First-principles data

amorphous GaZnO_x (Ga/Zn = 1/5), O atom (bonded to 2 Ga and 1 Zn; 3.52 Å from the defect) at interstitial H (charge -1; as a hydroxyl; nearest metals Zn at 2.5 Å, Zn at 2.5 Å, Zn at 2.8 Å, Zn at 2.9 Å and Ga at 3.0 Å)
functional: LAK on r²SCAN geometries
remark: such values missed their lab check; a learned potential made the glass; metals trap two of the electrons, and in HSE06 such forms are almost never as stable as charge +1; includes a lasting rearrangement of the glass
¹⁷O NMR quadrupolar coupling parameter C_Q: 4.84 MHz

In-Ga-Zn oxide (amorphous, 3:2:1 metal atomic ratio), O atom (bonded to 3 In at 2.09 to 2.16 Å), defect-free, quenched sample 4
functional: r²SCAN with semicore states
remark: such values missed their lab check; a learned potential made the glass
¹⁷O NMR quadrupolar coupling parameter C_Q: 3.09 MHz

In-Ga-Zn oxide (amorphous, 5:1:3 metal atomic ratio), O atom (bonded to 2 In, 1 Ga and 1 Zn at 1.88 to 2.57 Å), defect-free, quenched sample 5
functional: r²SCAN with semicore states
remark: such values missed their lab check; a learned potential made the glass
¹⁷O NMR quadrupolar coupling parameter C_Q: 3.78 MHz

amorphous GaZnO_x (Ga/Zn = 5/1), O atom (bonded to 3 Ga and 1 Zn at 1.87 to 2.42 Å), defect-free, quenched sample 6
functional: r²SCAN with semicore states
remark: such values missed their lab check; a learned potential made the glass
¹⁷O NMR quadrupolar coupling parameter C_Q: 4.76 MHz

amorphous InZnO_x (In/Zn = 1/3), O atom (bonded to 2 In and 2 Zn at 2.02 to 2.31 Å), defect-free, quenched sample 6
functional: LAK on r²SCAN geometries
remark: such values missed their lab check; a learned potential made the glass
¹⁷O NMR quadrupolar coupling parameter C_Q: 3.55 MHz

In-Ga-Zn oxide (amorphous, 1:3:2 metal atomic ratio), O atom (bonded to 2 Ga and 1 Zn; 1.76 Å from the defect) at interstitial H (charge +1; as a hydroxyl; nearest metals Ga at 2.4 Å, In at 2.5 Å, In at 2.5 Å, Zn at 2.7 Å and Ga at 2.9 Å)
functional: HSE06 on r²SCAN geometries
remark: such values missed their lab check; a learned potential made the glass
¹⁷O NMR quadrupolar coupling parameter C_Q: 4.65 MHz

amorphous Ga2O3 (a-Ga2O3), O atom (bonded to 3 Ga at 1.82 to 2.06 Å), defect-free, quenched sample 8
functional: LAK on r²SCAN geometries
remark: such values missed their lab check; a learned potential made the glass
¹⁷O NMR quadrupolar coupling parameter C_Q: 5.76 MHz

In-Ga-Zn oxide (amorphous, 2:1:3 metal atomic ratio), O atom (bonded to 1 Ga and 2 Zn; 2.93 Å from the defect) at an O vacancy with one H 2.2 Å away (charge -1; as H on metal; the missing O was bonded to 1 Ga and 2 Zn; the metals nearest to the vacant site are In at 1.6 Å, In at 1.8 Å, Ga at 2.5 Å, Zn at 2.6 Å and Zn at 3.2 Å)
functional: r²SCAN
remark: such values missed their lab check; a learned potential made the glass; the structure isn't a minimum in HSE06; metals trap two of the electrons, and in HSE06 such forms are almost never as stable as charge +1; includes a lasting rearrangement of the glass
¹⁷O NMR quadrupolar coupling parameter C_Q: 4.01 MHz
electric-field-gradient (EFG) asymmetry η: 0.47